## bare Ru(0001) as against amorphous SiO2 with 4.1 × 10¹⁴ OH/cm², initial uptake of Co(CO)3(NO) with no inhibitor, under 10 Pa of precursor
transition-state theory on r²SCAN+rVV10 (no better than guessing on published processes) results
remark: this method missed its lab check on sticking probabilities; first steps on ideal surfaces, not a film's selectivity; one patch of a glass that a learned potential made; the slab has a lower form; this approach missed its lab check on selectivity; uptake on Ru(0001) may be too high
log10 of the ratio of the uptake rate on Ru(0001) to that on SiO2 at 150 °C: 14.7
log10 of the ratio of the uptake rate on Ru(0001) to that on SiO2 at 250 °C: 12.6
log10 of the ratio of the uptake rate on Ru(0001) to that on SiO2 at 350 °C: 11.0